Calculated properties

[TASK] H interstitial (H_i) near the interface, nitrided SiO2 on 4H-SiC polar faces, 1.0 Å into the 4H-SiC from interface 1, the Si face, (0001), of 4H-SiC against nitrided SiO2, bonded to 1 C + 1 Si at charge +1, bonded to 2 Si at charge -1 (remark: one site in one model; its depth differs with its charge; the same calculation in HSE06 missed its lab check): effective correlation energy U (charge 0) = -0.73 eV
[HSE] substitutional nitrogen impurity (N_O) in amorphous In-Ga-Zn-O of composition In:Ga:Zn = 2:3:1, mean of 6 sites, coordination of the replaced O: 1 In + 2 Ga (remark: a learned potential made the glass; not checked against measurements, and a related check on crystals missed; a single hole may be bound too weakly): effective correlation energy U = 0.01 eV
[HISS] O-vacancy defect near the interface of an amorphous Al2O3 film on amorphous InGa3Zn2O8, 3.2 Å from interface 1 in a-Al2O3, coordinated by 4 Al (remark: one site in one model; a lower structure may be missing; the same calculation in HSE06 missed its lab check): effective correlation energy U (charge +1) = -0.34 eV
[HSE06 (relaxed in HSE06)] single O2 molecule in an interstitial position in amorphous 1:5 Ga-Zn oxide, site: beside a void, form at q = 0: triplet O2, metal bonds: none on the first O, Zn at 2.46 Å on the second O (remark: a learned potential made the glass; not checked against measurements, and a related check on crystals missed; one site in one model; includes a lasting rearrangement of the glass): effective correlation energy U = 0.56 eV
[HISS] Si3≡Si• center near the Si(001)/nitrided SiO2 interface, 1.4 angstroms inside the silicon from interface 1 (remark: one site in one model; the same calculation in HSE06 failed its lab check): effective correlation energy U (charge 0) = 1.13 eV
[TASK] O interstitial near the amorphous HfO2/amorphous InGaZnO4 interface, 1.8 Å into the amorphous HfO2 from interface 1, bonded to 3 Hf at charge +2, bonded to 1 Ga + 2 Hf + 1 In at charge -2 (remark: one site in one model; the defect moves or rebonds away from this site; not converged with the cell's size; the same calculation in HSE06 missed its lab check): effective correlation energy U (charge +1) = -1.17 eV
[HISS] O vacancy near the monoclinic-ZrO2(001)/amorphous-SiO2 interface, site in the amorphous SiO2 film, 0.6 Å off interface 1, bonds to 1 silicon and 1 zirconium (remark: one site in one model; the same calculation in HSE06 missed its lab check): effective correlation energy U (charge +1) = -0.50 eV, effective correlation energy U (charge 0) = 0.93 eV
[HISS] substitutional nitrogen impurity (N_O) in amorphous In-Ga-Zn-O of composition In:Ga:Zn = 1:4:1, averaged across sites (remark: a learned potential made the glass; not checked against measurements, and a related check on crystals missed; a single hole may be bound too weakly): effective correlation energy U = 0.18 eV
[TASK] a Ga dangling bond (backed by three As) near the interface of HfO2 on GaAs(110), 0.9 Å into the GaAs from interface 1, the upper (110) face of GaAs against HfO2 (remark: one site in one model; the same calculation in HSE06 failed its lab check on Si and SiC): effective correlation energy U (charge 0) = 0.27 eV
[HSE] near-interface N vacancy in Si3N4/Si(111), 1.2 Å from interface 2 in a-Si3N4, coordinated by 3 Si (remark: one site in one model; this method missed its lab check): effective correlation energy U (charge 0) = 0.50 eV
[DD-PBE0] one N atom replacing one O atom in a-InGaZnO4 at a reduced density of 5.24 g/cm³, in place of an O atom that had two Ga neighbors at 1.80 and 1.87 Å and one Zn neighbor at 1.95 Å (remark: a learned potential made the glass; not checked against measurements, and a related check on crystals missed; a single hole may be bound too weakly; one site in one model): effective correlation energy U = 1.05 eV
[r²SCAN] N vacancy near the interface of Si3N4 deposited on the polar faces of Al0.25Ga0.75N, interface 2, Al0.25Ga0.75N (000-1) (N face)/amorphous Si3N4, d = 3.7 Å into the Si3N4, site bonded to 3 Si atoms (remark: one site in one model; includes a wider rearrangement of the stack; the defect moves or rebonds away from this site; not converged with the cell's size; the same calculation in HSE06 missed its lab check): effective correlation energy U (charge +2) = -2.18 eV
[DD-PBE0] substitutional nitrogen impurity (N_O) in amorphous In2O3, O site originally coordinated by three In atoms at 2.04, 2.05 and 2.10 Å (remark: a learned potential made the glass; not checked against measurements, and a related check on crystals missed; a single hole may be bound too weakly; one site in one model; may include the glass's own relaxation): effective correlation energy U = -0.59 eV
[HSE06 (relaxed in HSE06)] substitutional nitrogen impurity (N_O) in amorphous In-Ga-Zn-O of composition In:Ga:Zn = 5:1:3, averaged across sites (remark: a learned potential made the glass; not checked against measurements, and a related check on crystals missed): effective correlation energy U = 0.00 eV
[DD-PBE0] an interstitial O2 molecule in amorphous In-Ga-Zn oxide (In:Ga:Zn = 1:2:1), at a site beside a void where it rests at charge 0 as a triplet O2 molecule, with O bonded to no metal, and O bonded to no metal (remark: a learned potential made the glass; not checked against measurements, and a related check on crystals missed; one site in one model; includes a lasting rearrangement of the glass): effective correlation energy U = -0.18 eV
[HISS] interstitial O2 in an amorphous In–Ga–Zn oxide with atomic ratio In:Ga:Zn = 10:1:1, void-adjacent site, q = 0 geometry: triplet O2, d(O–In) = 2.64 Å, no metal bond on the second O (remark: a learned potential made the glass; not checked against measurements, and a related check on crystals missed; one site in one model; includes a lasting rearrangement of the glass): effective correlation energy U = 0.10 eV
[DD-PBE0] N on O's site in amorphous In-Ga-Zn oxide (In:Ga:Zn = 4:2:3), at an O site originally bonded to Zn at 2.08 Å, In at 2.11 Å, In at 2.18 Å, In at 2.21 Å (remark: a learned potential made the glass; not checked against measurements, and a related check on crystals missed; a single hole may be bound too weakly; one site in one model): effective correlation energy U = 0.19 eV
[r²SCAN] substitutional nitrogen impurity (N_O) in amorphous In-Ga-Zn-O of composition In:Ga:Zn = 2:1:1, O site, original bond lengths 1.94 Å (Zn) and 2.12, 2.14, 2.19 Å (In) (remark: a learned potential made the glass; not checked against measurements, and a related check on crystals missed; a single hole may be bound too weakly; one site in one model): effective correlation energy U = -0.02 eV
[HSE] substitutional nitrogen impurity (N_O) in amorphous In-Ga-Zn-O of composition In:Ga:Zn = 1:1:4, O site originally coordinated by two Ga at 1.84 and 1.88 Å and two Zn at 2.02 and 2.25 Å (remark: a learned potential made the glass; not checked against measurements, and a related check on crystals missed; a single hole may be bound too weakly; one site in one model; includes a lasting rearrangement of the glass): effective correlation energy U = -0.61 eV
[HSE06 (relaxed in HSE06)] nitrogen incorporated in place of oxygen in an amorphous In-Zn-O network (In-to-Zn ratio of 1 to 2), O site originally coordinated by two Zn at 1.95 and 2.03 Å and two In at 2.12 and 2.51 Å (remark: a learned potential made the glass; not checked against measurements, and a related check on crystals missed; one site in one model; includes a lasting rearrangement of the glass): effective correlation energy U = 0.14 eV
[HSE] interstitial O in amorphous In-Ga-Zn oxide (In:Ga:Zn = 5:1:6), at a site where it rests at charge 0 as a peroxide ion, with O bonded to Zn at 2.15 Å, In at 2.26 Å, Zn at 2.45 Å, and O bonded to Zn at 2.01 Å, In at 2.23 Å, Ga at 2.32 Å (remark: a learned potential made the glass; not checked against measurements, and a related check on crystals missed; a single hole may be bound too weakly; one site in one model; includes a lasting rearrangement of the glass): effective correlation energy U = -1.31 eV
[DD-PBE0] substitutional nitrogen impurity (N_O) in amorphous In-Ga-Zn-O of composition In:Ga:Zn = 3:1:1, O site originally coordinated by three In atoms at 2.03, 2.06 and 2.09 Å (remark: a learned potential made the glass; not checked against measurements, and a related check on crystals missed; a single hole may be bound too weakly; one site in one model): effective correlation energy U = -0.14 eV
[DD-PBE0] single O2 molecule in an interstitial position in amorphous 1:2 In-Ga oxide, at the edge of a void, where it stays an S = 1 O2 molecule at net charge 0, neither O attached to a metal atom (remark: a learned potential made the glass; not checked against measurements, and a related check on crystals missed; one site in one model; includes a lasting rearrangement of the glass): effective correlation energy U = 0.17 eV
[HISS] substitutional nitrogen impurity (N_O) in amorphous In-Ga-Zn-O of composition In:Ga:Zn = 1:1:2, O site originally coordinated by Ga (1.90 Å), two Zn (2.08 and 2.25 Å) and In (2.09 Å) (remark: a learned potential made the glass; not checked against measurements, and a related check on crystals missed; a single hole may be bound too weakly; one site in one model): effective correlation energy U = -0.12 eV